Simulation summary

crystal	space group	case	experiment	method	remark	K_0 [GPa]
hcp aluminium	P6₃/mmc	-	Al (fcc, Fm-3m): bulk modulus 76 GPa	r2SCAN	-	88
PbPtTi	F4̄3m	fixed HfPtPb cell	-	PBEsol	-	98
Zn₃Mg₃Se₄Te₂	P3m1	-	-	PBEsol	-	50
AgCo₄Ti₃	P3m1	-	-	EAM (force field)	-	138
silver gallium diselenide (AgGaSe₂)	P4̄m2	-	AgGaSe2 (chalcopyrite, I-42d): bulk modulus 65 GPa	r2SCAN	-	59
Ni₅Fe	C2/m	-	-	EAM (force field)	-	167
MnCdAl2	I4/mmm	-	-	MACE-MPA-0 (machine-learned potential)	not the ground state	80
Cs2La2SSe3	P3m1	-	-	PBEsol	-	36
Co₄Cr₃Si	I4/mmm	-	-	PET-OMat-S (machine-learned potential)	-	205
Y₂MgSiO₆	R3̄	-	-	r2SCAN	-	185
Zn₄AuHf	P6/mmm	-	-	MACE-MPA-0 (machine-learned potential)	-	100
BaRa2Sc3Si3H3	R3	-	-	r2SCAN	-	38
Fe2Co2Si	R-3m	-	-	r2SCAN	-	203
Cu₇Ag₂	P3̄1m	fixed Ni₂Cu₇ cell	-	PBEsol	-	289
palladium diselenide (PdSe₂)	Pa3̄	-	-	rVV10	-	83
rocksalt lead monotelluride	-	-	bulk modulus 39.8 GPa	PBEsol	-	45
Li3TeS3F	R3m	-	-	PBEsol	-	25
InAl3P4	Fmmm	on the lattice of InAl3As4	-	PBEsol	-	55
PtCoMnTi	Pmmm	-	-	PBEsol	-	111
Fe₃DyB₂	P6/mmm	-	-	PBEsol	-	196
NiGeO₃	R32	-	-	SevenNet-l3i5 (machine-learned potential)	-	185
Nb₃TiGe₂Sn₂	P3m1	-	-	r2SCAN	-	126
Al₄Rh₂Mn	R3̄m	-	-	PET-OMat-S (machine-learned potential)	-	140
Pt3Cu4Sn	C2/m	-	-	PET-OMat-S (machine-learned potential)	-	163
Cu₂MgCa₂	Immm	-	-	HSE06	-	37
PbPd₆La	P4/mmm	-	-	PBEsol	-	143
TiFe2Cd	P4/mmm	-	-	rVV10	doubtful	138
SnSc₄AsTe₂	P2/m	-	-	r2SCAN	-	70
Cu₄RbFr₃	Pmmm	fixed Fr₃RbAu₄ cell	-	r2SCAN	-	10
Co₆FeMn	Cmmm	-	-	MEAM (force field)	-	192
Rb₂Sn₂PBi	P3m1	-	-	PBEsol	-	25
Al₄NiPtRu₂	P4mm	-	-	PBEsol	-	201